Calculated properties

PBEsol+D3(BJ) predicts that NaAgS (P4/nmm, no. 129) has an energy of formation of -0.68 eV/atom.

MACE-MPA-0 (machine-learned potential) gives Sc$_{4}$TiC$_{4}$ (I4/m, no. 87) an energy of formation of -0.50 eV/atom.

PBEsol predicts that Ga5AlP4As2 (P3m1) has an energy of formation of -0.24 eV/atom.

r2SCAN predicts that Sb2AlAs3 (P-3m1) has an energy of formation of 0.00 eV/atom.

HSE06 predicts that RbK2LuBr6 (#146) has an energy of formation of -2.03 eV/atom.

MACE-MPA-0 (machine-learned potential) gives ZrZnAg (P4/nmm, no. 129) an energy of formation of -0.13 eV/atom.

N12 gives GaB$_{4}$As$_{5}$ (Cm, no. 8) an energy of formation of -0.02 eV/atom.

PET-OMat-S (machine-learned potential) predicts that ScTeH (P$\bar{6}$m2, no. 187) has an energy of formation of -0.93 eV/atom.

RPA@r²SCAN gives TiPtSi (F$\bar{4}$3m, no. 216) an energy of formation of -0.92 eV/atom.

optB88-vdW predicts that YHCl2 (P63/mmc) has an energy of formation of -2.14 eV/atom.

HSE06 predicts that Co$_{2}$CrSe$_{4}$ (P$\bar{4}$2m, no. 111) (remark: doubtful: it includes the strain energy of another functional's geometry) has an energy of formation of -0.35 eV/atom.

MS2 predicts that Zn5STe4 (Imm2) (remark: doubtful: it includes the strain energy of another functional's geometry) has an energy of formation of -0.45 eV/atom.

PET-MAD-S 1.6+D3(BJ) (machine-learned potential) predicts that MgZn$_{4}$Se$_{2}$Te$_{3}$ (R3m, no. 160) has an energy of formation of -0.78 eV/atom.

vdW-DF2 predicts that Zr$_{2}$InN (R3m, no. 160) has an energy of formation of -1.04 eV/atom.

HSE06 gives Rb2GaF5 (P4/mmm) an energy of formation of -2.92 eV/atom.

PBEsol gives Hf2TiZrN4 (P2/m) an energy of formation of -1.87 eV/atom.

PET-MAD-S 1.6 (machine-learned potential) predicts that LaYAuZn (F-43m) has an energy of formation of -0.61 eV/atom.

HSE06 predicts that BaAgAl3 (I4mm) (remark: doubtful: it includes the strain energy of another functional's geometry) has an energy of formation of -0.26 eV/atom.

MS1 gives Sc$_{2}$InYN$_{4}$ (R$\bar{3}$m, no. 166) an energy of formation of -1.34 eV/atom.

r²SCAN+D3(BJ) gives Al2Te2BrI (Cm) an energy of formation of -0.86 eV/atom.

r²SCAN+rVV10 predicts that Hf$_{2}$ZrTi$_{3}$N$_{6}$ (C2/m, no. 12) has an energy of formation of -1.98 eV/atom.

LDA predicts that Ga$_{4}$NPAs$_{2}$ (P$\bar{4}$2m, no. 111) has an energy of formation of -0.28 eV/atom.

r2SCAN gives Y2Ni2Sn (Immm) an energy of formation of -0.60 eV/atom.

HSE06 predicts that Ga$_{5}$N$_{4}$Sb (I$\bar{4}$m2, no. 119) has an energy of formation of -0.24 eV/atom.

BLYP predicts that Mg$_{2}$Zn$_{3}$S$_{3}$Se$_{2}$ (Cm, no. 8) has an energy of formation of -1.09 eV/atom.

LDA predicts that Mg5S3Te2 (I-4m2) has an energy of formation of -1.15 eV/atom.

PBEsol gives RbScTe2 (R-3m) an energy of formation of -1.24 eV/atom.

r²SCAN+SOC predicts that Al$_{3}$B$_{2}$P$_{3}$As$_{2}$ (R3m, no. 160) (remark: doubtful: it includes the strain energy of another functional's geometry) has an energy of formation of -0.31 eV/atom.

PET-OMat-S (machine-learned potential) predicts that KRb2YI6 (#148) has an energy of formation of -1.61 eV/atom.

MACE-MPA-0 (machine-learned potential) gives CoHgC$_{4}$N$_{4}$Se$_{3}$S (P1, no. 1) an energy of formation of 0.21 eV/atom.

SevenNet-0 (machine-learned potential) predicts that Sr$_{2}$SnF$_{8}$ (C2/m, no. 12) has an energy of formation of -3.27 eV/atom.

HSE06 gives NbWMoSi6 (Fmm2) an energy of formation of -0.46 eV/atom.